When amorphous Al₀.₅₉La₀.₂₇Hf₀.₀₇Si₀.₀₇OxNy (N/(N+O) = 0.33) is calculated with r2SCAN with HSE06's shift (remark: a learned potential made the glass), the theoretical Eg (Tauc) is 4.254 eV and the refractive index at 633 nm is 2.004.

We ran r2SCAN+rVV10 on amorphous B₀.₄₅Zn₀.₂₂Al₀.₁₇Ca₀.₁₆O₁.₃₁ (remark: a learned potential made the glass) and found that its cv (harmonic, 500 K) is 0.894 J/(g K) and its cv (harmonic, 600 K) is 0.948 J/(g K).